Calculated properties

Co5AsO8 (C2/m) by r2SCAN+U → crystallographic density D_x 5.60 g/cc, formation energy with respect to competing phases 31 meV/atom